Simulation summary

Rh(CH2CHCH2)3* + O* → Rh(CH2CHCH2)2(CH2CHCH)* + OH* on Rh(111) (10.2 O/nm² precoverage), 1.57 nm² cell | r²SCAN+rVV10//rev-vdW-DF2 (remark: the same calculation in rev-vdW-DF2 missed its lab check on clean surfaces' barriers; the slab's lower magnetic state isn't used; the clean surface's cell may differ in width; it binds differently on the clean surface) | TS energy shift, covered minus clean surface, gas-referenced 1.56 eV
amorphous oxide with a metal composition of In:Ga:Zn = 1:3:6, O atom (neighbours Ga at 1.92 Å (which has 4 O), Zn at 1.99 Å (4 O), Zn at 2.01 Å (4 O), Zn at 2.07 Å (4 O); 2.55 Å from the defect) at an O vacancy (charge +2; the missing O was bonded to 4 Zn; nearest metals Zn at 2.2 Å, Zn at 2.3 Å, Zn at 2.5 Å, Zn at 2.6 Å and Zn at 2.7 Å), 1 eV broadening, energy scale calibrated to ZnO's measured peak | r²SCAN with a full core hole (remark: not checked against measurements; a learned potential made the glass) | peak absorption cross section at the oxygen K edge (1st peak out of 3) 1.25 Mb | σ_abs at O K-edge peak 2 of 3 0.79 Mb | maximum cross-section of the 3rd of 3 peaks in the O K-edge absorption spectrum 0.47 Mb